Calculated properties

crystal, symmetry, system, method, result
rhombohedral Bi, R-3m, "K substituting for Bi, 1 in 32", HSE06, DOS near E_F (about ±0.4 eV) 0.261 states/eV per atom
Zr-Pd-Sn compound ZrPd14Sn, P4/mmm, "neutral Pd-site vacancy (site 4 of 5), 32-atom host supercell, chemical potentials taken from the elemental phases", PBEsol, ΔE_f 1.23 eV
Y-Pd-Ag compound Y3Pd12Ag, P4/mmm, -, AM05, DOS near E_F (about ±0.4 eV) 0.732 states/eV per atom
FePt2, I4/mmm, "(101) surface, 13.2 Å film", HSEsol, magnetization M 1.42 μB/atom